[PBEsol on HSE06 geometries] 3C-SiC, vacancy–nitrogen complex (Vac(Si)–N(C)), 3C polytype, charge -1, spin 1, about C3v symmetry, nucleus: Si with 4 C at 1.82 to 1.91 Å, 1.82 Å from the atom with the most spin, mean of 3 alike (remark: the isotropic part lacks core polarization): Si-29 contact hyperfine constant = 9.84 MHz, anisotropic ²⁹Si hyperfine constant b (A∥ = a + 2b) = 0.02 MHz
[G0W0@ωB97X-D3(BJ)//ωB97X-D3(BJ)] gaseous SnCl4(NCMe), name: (acetonitrile)tetrachlorotin: IE of occupied level 1, numbered from the top with degenerate levels merged = 11.2 eV
[r2SCAN+rVV10] H-free a-SiO_xC_y with 9 at.% C (cell composition Si42C10O64), reaction Si-O + CH3OH → Si-OCH3 + H-O of one molecule with one Si-O bond, at one 1.68 Å bond picked for a low product, with the attacked Si bonded to 3 O and 1 C, and the leaving O to 2 Si at an angle of 125° to the bond, at the transition state (remark: the glass is a bond-switching model): ν_imag (rest of the glass frozen) = 217 cm⁻¹, r(Si_attacked–O_leaving) = 2.18 Å, d(Si–O) between the attacked atom and the O from the molecule = 1.82 Å, O(molecule)–H(transferred) distance = 1.07 Å, interatomic distance between the departing O and the migrating H = 1.39 Å
[ωB97M-V//ωB97X-D3(BJ)] gas-phase dissociative electron attachment e⁻ + Mg(EtCp)(OH) → Mg(EtCp) + OH⁻ (remark: not checked against measurements): thermochemical threshold E_th(0 K) = 3.03 eV
[r2SCAN+rVV10] hydroxylated cubic bixbyite In2O3(111) with 3.4 bridging OH groups per nm², reaction O-H* + InI3 → O-InI2* + HI (first ligand exchange), in-plane supercell area 1.78 nm² (remark: this method missed its lab check on barriers; a barrierless path may exist; a lower path may exist; no saddle was found): activation energy from the adsorbed state = 2.21 eV
[HSE] alpha-quartz SiO2 in P3221, magnesium–magnesium complex (Mg(Si)–Mg(Si)), lowest formation energy configuration for each q (remark: the supercell may bias an open shell's anisotropy; depends on the cell's size; not checked against measurements): hydrostatic strain-induced shift in formation energy for charge state q = -1 at ΔV/V = -1.5%, with E_F at the valence band maximum = 108 meV, hydrostatic strain-induced shift in formation energy for charge state q = -1 at ΔV/V = +1.5%, with E_F at the valence band maximum = -112 meV, change in defect formation energy at +2% biaxial strain in the (001) plane for charge state -1, with the Fermi level at the VBM = -364 meV, strain-induced shift in formation energy for the lowest-energy defect orientation, uniaxial stress along [100], -1% strain, q = -1, E_F = E_VBM = 67 meV, strain-induced shift in formation energy for the lowest-energy defect orientation, uniaxial stress along [100], +1% strain, q = -1, E_F = E_VBM = -105 meV
[ωB97M-V//ωB97X-D3(BJ)] gas-phase ligand-exchange reaction TaH3F2 + SiH4 → TaH4F + SiH3F (remark: not checked against measurements; the saddle lies below the separated products): enthalpy of the singlet transition state relative to the separated reactants at 298 K = 94.6 kJ mol⁻¹
[harmonic transition-state theory on RPBE//rev-vdW-DF2] reaction Al(CH3)2Cl* → Al(CH3)2* + Cl* on Al-terminated RuAl(100) precovered with 1.9 dmbd per nm², 1.61 nm² cell, dmbd: 2,3-dimethylbutadiene (remark: the barrier may be too high, as the path starts above the reactants' lowest state; the saddle has no imaginary mode on a rigid slab; may be too fast, as any rise to the separated fragments isn't counted): log10 of the forward rate coefficient in s⁻¹ at 200 °C = 11.1, log10 of the forward rate coefficient in s⁻¹ at 300 °C = 11.4, log10 of the forward rate coefficient in s⁻¹ at 400 °C = 11.7, base-10 logarithm of the reaction probability per incident gas molecule at 300 °C, if not blocked by the layer = -8.4
[LDA on PBEsol geometries] amorphous-phase Ta60C15N25, structure obtained by quenching the liquid (remark: a learned potential made the glass): density of states at the Fermi level = 0.41 states/(eV atom)
[GGA-PBEsol] amorphous-phase Ru48Si12O40, structure obtained by quenching the liquid (remark: its elements have begun to separate, so it may depend on the cell's size; not fully relaxed; a learned potential made the glass): dens. = 7.34 g/cm^3
[r²SCAN] a-InGaZnO (In:Ga:Zn = 1:1:4), In atom (neighbours O at 2.11, 2.12, 2.14, 2.18 and 2.24 Å; nearest metal Zn at 3.13 Å; 2.67 Å from the defect) at interstitial H (charge +1; as a hydroxyl; nearest metals Zn at 2.4 Å, Zn at 2.4 Å, Zn at 2.4 Å, Zn at 2.6 Å and In at 2.7 Å) (remark: not checked against measurements; a learned potential made the glass; includes a lasting rearrangement of the glass; without the cell's charged background, about 0.2 eV higher per unit of positive charge; with the core hole its sign may differ): In 1s XPS binding energy shift (initial-state approximation) referenced to the mean of all In sites in the defect-free film = 0.26 eV, initial-state chemical shift of the In 1s XPS binding energy from the same atom's defect-free value = 0.18 eV
[r2SCAN ΔSCF on r2SCAN+rVV10 geometries] bare Si(111), with adatoms and rest atoms (2×2), Si atom (in Cl3Si; bonded to 3 Cl, and to Si of the surface) of reacted SiCl4 (split into Cl3Si (on Si) and Cl (on Si)), coverage 0.65 per nm² (remark: its lab check passed, but had no case like this; the real surface's full reconstruction is left out; other products may be lower): Si 2p3/2 BE (vs. E_vac of the adsorbate-free surface, one-point calibration to experiment) = 107.28 eV, E_B(Si 2p3/2) − E_B(substrate Si 2p3/2) = 3.21 eV, Si 2p3/2 XPS shift due to initial-state effects, measured from the substrate's own peak = 2.24 eV, final-state relaxation term in BE(Si 2p3/2) − BE(substrate Si 2p3/2) = 0.97 eV
[PW6B95-D3(BJ)//ωB97X-D3(BJ)] the gas-phase ligand exchange Ta((CH3)3CN)(N(CH3)2)3 + SiH2Cl2 → TaH((CH3)3CN)(N(CH3)2)2 + SiHCl2N(CH3)2 (remark: not checked against measurements; the saddle lies below the separated products): enthalpy of the singlet transition state relative to the separated reactants at 298 K = 16.2 kJ mol⁻¹
[rev-vdW-DF2] parallel bilayer of GeI2 sliding from AbC AbC to AbC BcA stacking, sites labeled bottom to top, uppercase for anions and lowercase for cations (remark: not checked against measurements; sensitive to the choice of valence shells): interlayer binding energy for AbC AbC stacking = 13.70 meV/Å², sliding barrier relative to AbC AbC stacking = 19.03 meV per unit cell, area-normalized sliding barrier from AbC AbC stacking = 1.228 meV/Å², sliding barrier relative to AbC BcA stacking = 13.99 meV per unit cell, maximum restoring shear stress for interlayer sliding away from AbC AbC stacking = 248 MPa
[r2SCAN with half a core hole] a-InGaZnO (In:Ga:Zn = 3:2:1), O atom (neighbours Ga at 1.85 Å (which has 4 O), Zn at 1.92 Å (5 O), In at 2.39 Å (5 O), In at 2.43 Å (6 O)), pristine, quenched model 8, 1 eV broadening, energies calibrated against the measured ZnO peak (remark: not checked against measurements; a learned potential made the glass): O K-edge absorption cross section at the 1st of 2 peaks = 0.84 Mb, O K-edge XAS peak cross-section (peak 2 of 2) = 1.10 Mb
[a mean-field microkinetic model on r2SCAN+rVV10//rev-vdW-DF2 (worse than guessing on published processes)] thermal ALD of Cu onto Cu(111) with alternating Cu(P(CH3)3)(acac) and O3 pulses, precursor first, doses: 10 Pa for 2 s then 100 Pa for 10 s, with 5 s purges, acac: acetylacetonate (remark: this model missed its lab check; the growth of metal is probably false, as such processes give oxides; the model has no sink for the precursor's carbon, so any that stays limits growth; saturation is unsure, as dense layers rebuild the surface; self-limited growth; growth that counts as self-limited may still rise with the dose): net Cu gain per ALD cycle at a substrate temperature of 200 °C = 19 atoms/nm²
[rev-vdW-DF2] HCOOH adsorbed on Ru(0001) precovered with 0.6 cymene per nm², 1.59 nm² cell, cymene: p-cymene: shortest adsorbate-to-substrate O–Ru bond distance = 2.18 Å, maximum O–C bond distance in the adsorbate = 1.31 Å, C–H bond length in the adsorbate = 1.10 Å, O–H bond length in the adsorbate = 1.03 Å
[r2SCAN+rVV10//rev-vdW-DF2] H loss from SiH4* to give SiH3* and H* on the Si-terminated (210) facet of HfSi (axis convention b < c < a) (remark: not checked against measurements): reaction energy with each species adsorbed separately = -0.05 eV
[r2SCAN+rVV10//rev-vdW-DF2] the reaction Ni(CH2CHCH2)(Cp)* → Ni(CH2CHCH2)* + (Cp)* on Al-terminated NiAl(100) (remark: the same calculation in rev-vdW-DF2 missed its lab check): activation energy from the adsorbed reactant = 0.18 eV, energy of the activated complex relative to the reactant in the gas phase = -3.70 eV
[ωB97M-V//r2SCAN+rVV10] AlN(10-10), with one NH2 on each top Al and one H on each top N, reaction N-AlEt2* + NH2 → N-AlEt(NH2)* + Et (ligand's substitution by a radical; following N-H* + AlEt3 → N-AlEt2* + C2H6; the grafted Al is bonded to one N and one NH2 of the surface), 0.93 nm² cell (remark: not checked against measurements): reaction energy after desorption of the gaseous product, relative to the separated reactants = -1.51 eV
[HSE06 + a hydrogenic model with r2SCAN's band mass] BiSbTe3 in P2/m, magnesium interstitial (Mg(i)), ordered alloy (remark: an unsure finite-size correction; a lower state may be missing; spin-orbit coupling matters here, and is left out; this method missed its lab check): transition level ε(+2/+1) measured from the VBM = 0.63 eV, transition level ε(+2/+1) measured down from the CBM = 0.00 eV, transition level ε(+1/0) measured from the VBM = 0.63 eV, transition level ε(+1/0) measured down from the CBM = 0.00 eV
[DD-PBE0] single N2 molecule in an interstitial position in low-density (5.24 g/cm³) amorphous InGaZnO4 (remark: a learned potential made the glass; not checked against measurements; a lower hop is often missed; one hop doesn't show how mobile it is; the sites that gave a value needn't be typical): σ of the lowest single-hop migration energy E_m of N2 over void-adjacent sites (q = 0) = 1.41 eV
[r2SCAN+rVV10] Si40O40N18C10H14 model of amorphous SiOCN with 11 at.% hydrogen, reaction Si-N + CH3OH → Si-OCH3 + H-N of one molecule with one Si-N bond, for one typical Si–N bond of length 1.74 Å, Si bound to 2 O and 2 N, departing N bound to 3 Si, Si–N–Si angles of 107° and 124° to this bond (remark: this method missed its lab check on reaction energies; the glass is a bond-switching model): reaction Gibbs energy at 25 °C and 1 bar partial pressure of each gas = 1.67 eV, reaction Gibbs energy at 400 °C and 1 bar partial pressure of each gas = 2.41 eV, reaction Gibbs energy at 900 °C and 1 bar partial pressure of each gas = 3.35 eV
[HSE06 on r2SCAN geometries] amorphous oxide of Ga and Zn in the atomic ratio 1:1, Zn atom (bonded to 4 O at 1.95 to 2.06 Å), quenched structure 6, no defects (remark: such values missed their lab check; a learned potential made the glass): nuclear quadrupole coupling constant C_Q of ⁶⁷Zn = 7.4 MHz